Computed values

Compound  Space group  Method  Result
rhombohedral Al₅In₂As₇  R3m  DFT (PBEsol)  volume 24.3 A^3/atom
monoclinic NbAg₃S₂Te₂  C2  HSE06 hybrid DFT  E_form -0.36 eV/atom